First-principles data

Formula, System, Theory, Remark, Length of the N–H bond [Å], Length of the N–C bond [Å], Length of the N–Sn bond [Å], H···A contact length of the donated hydrogen bond (A = O) [Å], Height z (z = 0 at the top heavy atom of the adsorbate-free surface) [Å]
monoclinic HfO2(001) hydroxylated to 7.6 bridged OH groups/nm², "N atom (in C8H25N4Sn; bonded to H, 2 C and Sn; donating an H bond to O) of reacted Sn(NMe2)4 (turned into C8H25N4Sn (with H from the slab, on Hf and O)), surface concentration Γ = 0.95 nm⁻²", r2SCAN+rVV10, other products may be lower, 1.05, 1.47, 2.26, 1.60, 1.8